First-principles data

bare (0001)-oriented ruthenium surface, reacted HexSH (split into C6H13S (on Ru) and H (on Ru)), θ = 0.99 nm⁻² / r2SCAN on r2SCAN+rVV10 geometries (remark: other products may be lower) / work function with the adsorbate present 3.86 eV
Mo(110) slab with a p(2×1) array of O adatoms in threefold-coordinated hollows (½ monolayer), intact adsorbed trisilylamine, θ = 0.89 nm⁻² / r2SCAN on r2SCAN+rVV10 geometries (remark: at best metastable, as a reacted form is lower) / work function with the adsorbate present 4.34 eV
Ir(111) with a quarter monolayer of O adsorbed at fcc hollows in a (2×2) pattern, intact adsorbed InMe3, θ = 0.98 nm⁻² / r2SCAN on r2SCAN+rVV10 geometries (remark: at best metastable, as a reacted form is lower) / work function with the adsorbate present 5.46 eV